First-principles data

r2SCAN+rVV10 gives the 180° domain wall on (10-10) in R3c LiTaO3 (X-wall, c-plane equibiaxial strain of +3%) a Li mean bond length (domain interior) of 2.211 angstrom, a Ta mean bond length (domain interior) of 1.996 angstrom, a mean bond length of Li at the wall of 2.240 angstrom, a mean bond length of Ta at the wall of 1.992 angstrom, an average Li bond length at the saddle point of domain-wall motion of 2.199 angstrom and an average Ta bond length at the saddle point of domain-wall motion of 1.991 angstrom. r2SCAN+rVV10 gives wurtzite LiI, 180° domain wall, (10-10) wall plane (IDB*, zigzag orientation, biaxial strain ε = +3% in the plane normal to [0001]) a Li mean bond length (domain interior) of 2.784 angstrom, a mean bond length of Li at the wall of 2.786 angstrom and an average Li bond length at the saddle point of domain-wall motion of 2.776 angstrom.